crystal, space group, case, functional, remark, result
wurtzite zinc oxide, "P6₃mc, No. 186", "Mg replacing Zn complexed with Si replacing Zn (MgZn–SiZn), charge +2, Cs symmetry, local vibrational mode: the 8th highest of 9 found about its light atoms, in a phonon gap", DFT (r2SCAN), "its lab check passed, but had no case like this; further local modes may be missing", isotope shift of the harmonic wavenumber (²⁶Mg in place of ²⁴Mg at the defect's Mg) -4.7 cm-1
wurtzite gallium nitride, -, "Si replacing Ga complexed with a N interstitial (Si_{Ga}–Nᵢ), charge +1, Cs symmetry, local vibrational mode: the 2nd highest of 11, shared by the defect's N and Si", DFT (r2SCAN), -, isotope shift of the harmonic wavenumber (¹⁵N in place of ¹⁴N at the defect's N) -18.4 cm-1; isotope shift of the harmonic wavenumber (³⁰Si in place of ²⁸Si at the defect's Si) -7.4 cm-1; isotope shift of the harmonic wavenumber (¹⁵N in place of ¹⁴N at an N 1.35 Å from the defect's N) -2.4 cm-1